tetragonal Ni3 Sc2 Y1 (P4/mmm, tetragonal) by r2SCAN meta-GGA → volume 16.7 Å³ per atom
orthorhombic Br2 Cl1 Rb3 (Immm, orthorhombic) by optB88-vdW → volume 39.2 Å³ per atom
double perovskite Ba2ScTaO6 (Fm-3m) by r²SCAN+rVV10 → volume 13.8 Å³ per atom
orthorhombic Ag1 K3 O2 Rb2 Te1 (Pmm2, orthorhombic), +3% biaxial strain in the (100) plane by r²SCAN+D4 → volume 32.7 Å³ per atom
orthorhombic La3 O7 Ta1 (C222₁, orthorhombic) by HSEsol → volume 14.8 Å³ per atom
rhombohedral Ir1 Rb1 Se2 (R3m, rhombohedral) by TM → volume 23.8 Å³ per atom
hexagonal Ga3 Ge2 Zn1 Zr3 (P-62m, hexagonal) by r2SCAN meta-GGA → volume 17.4 Å³ per atom
trigonal C1 Hf2 N5 V4 (P3m1, trigonal) by PET-MAD-S 1.6 (machine-learned potential) → volume 9.7 Å³ per atom
Ta2O3 (C2/c) by SCAN+rVV10 → volume 11.2 Å³ per atom
rhombohedral La1 Mg2 Nb1 O6 (R3, rhombohedral) by HISS → volume 11.9 Å³ per atom
CuAl2-type iron digermanide, at 9 GPa by MACE-MPA-0 (machine-learned potential) → volume 13.6 Å³ per atom
CdMgZnSSe2 (Cc) by DFT (PBEsol) → volume 24.3 Å³ per atom
cubic Te1 Ti3 (Pm-3n, cubic) by PET-OMAD-S (machine-learned potential) → volume 16.9 Å³ per atom
monoclinic Al1 In3 N2 P1 Sb1 (Cm, monoclinic) by PET-OMAD-S (machine-learned potential) → volume 20.5 Å³ per atom
Heusler NbNi₂Ga by WC → volume 13.0 Å³ per atom
tetragonal La1 O1 Sn1 (P4/nmm, tetragonal) by GAM → volume 24.3 Å³ per atom